HSE06 run on Cu3In (I4/mmm), Cu-site Pd (PdCu) (site 2 of 2), 1 in 24 finished: DOS within ~0.4 eV of EF = 0.227 states/eV per atom
PBEsol run on ordered SrAu2In0.5Ga1.5 (P-4m2), neutral interstitial Au (Au(i)), 30-atom cell finished: DOS within ~0.4 eV of EF = 0.410 states/eV per atom